Computed values

compound & space group & theory & result \\
\hline
K5 Li1 Sb2 & R$\bar{3}$m, No. 166 & DFT (PBEsol) & shear modulus (Hill average) 5.53 GPa; Young's modulus (Hill average) 14.68 GPa; elastic constant C11 28.80 GPa; elastic constant C12 12.42 GPa; elastic constant C13 2.98 GPa; elastic constant C33 32.37 GPa \\
As1 P1 Rh2 Ti2 & P$\bar{4}$m2, No. 115 & PET-OMAD-S (machine-learned potential) & shear modulus (Hill average) 58.64 GPa; Young's modulus (Hill average) 157.2 GPa; energy of mixing from TiRhAs and TiRhP in the F-43m structure 3.441 meV/atom; Poisson's ratio (Hill average) 0.340; longitudinal speed of sound in a polycrystal 5.850 km/s; transverse speed of sound in a polycrystal 2.880 km/s \\